First-principles data

- Be1 P2 Si1 (space group I-42d, #122): DFT-r2SCAN magnetic moment per atom 0.00 μB/atom
- Ba2CoReO6 (space group Fm-3m): r2SCANh magnetic moment per atom 0.00 μB/atom
- Pb7GeTe8 (space group Fm-3m): r2SCAN+rVV10 magnetic moment per atom 0.00 μB/atom
- SrCeN2 (space group R-3m): DFT-r2SCAN magnetic moment per atom 0.00 μB/atom
- N4 Ti6 Zn1 (space group P63/mmc, #194): DFT-r2SCAN magnetic moment per atom 0.00 μB/atom
- S1 Te1 Zn2 (space group P-4m2, #115): HSE06+D3 magnetic moment per atom 0.00 μB/atom
- Sr4As2O (space group I4/mmm): r2SCAN+rVV10 magnetic moment per atom 0.00 μB/atom
- Fe11 Si5 (space group Pm-3m, #221): DFT-r2SCAN (remark: the magnetic order is undecided) magnetic moment per atom 0.99 μB/atom
- Ca1 Pd1 Sn1 (space group Pnma, #62): DFT-r2SCAN magnetic moment per atom 0.00 μB/atom
- C15b ZrCu5: DFT-r2SCAN magnetic moment per atom 0.00 μB/atom
- Ba1 Hg1 S2 (space group Pmc21, #26): DFT-r2SCAN magnetic moment per atom 0.00 μB/atom
- zircon-type PrCrO4: DFT-HSE06 (remark: 4f moments left out) magnetic moment per atom 0.00 μB/atom